DFT results

Within DFT-r2SCAN, C15b Ni₄MgNd is found to have an intraband plasma frequency of 3.38 eV, a root mean square (RMS) electron velocity on the Fermi surface of 3.50 ×10⁵ m/s, a product of electrical resistivity ρ and carrier mean free path λ of 16.0 ×10⁻¹⁶ Ω m² and a current spin polarisation P of -31 %.

Within DFT-r2SCAN, Sn₂Al₃NiY₃ (No. 189) is found to have an intraband plasma frequency of 3.27 eV, a root mean square (RMS) electron velocity on the Fermi surface of 4.00 ×10⁵ m/s, a product of electrical resistivity ρ and carrier mean free path λ of 20.8 ×10⁻¹⁶ Ω m², a min. plasma freq. of 2.90 eV, a largest principal plasma frequency of 3.45 eV and a product of resistivity and electron mean free path along the most favourable axis of 18.7 ×10⁻¹⁶ Ω m².